At the r2SCAN+rVV10 level, polar o-ZrO2 with 6.25% of the cations replaced by Y, placed by filling adjacent cation planes normal to its b axis in turn, and 1.56% of the O sites vacant for compensation (stress: 0, cell: Zr30Y2O63, polarization reversal path: lowest found without constraints, formula units switched: 32) (remark: not checked against measurements) shows a polarization switching barrier of 20.8 meV per formula unit.